hydroxyl-covered (-111) face of monoclinic-phase HfO2 with 2.3 singly coordinated and 2.3 bridging OH species per nm², reaction [C4H9S]* + MoO2Cl2 → Cl* + [C4H9S]MoO2Cl* at a full inhibitor layer of butanethiol (bound by BuSH + OH* → C4H9S* + H2O; 3.8 per nm²), less one molecule per cell,, cell footprint 1.31 nm²
functional: HSE06-D3(BJ)//r2SCAN+rVV10
remark: not checked against measurements; in the adsorbed product the ligand only bridges to the surface
adsorbed-product state energy with respect to the isolated reactants: -1.97 eV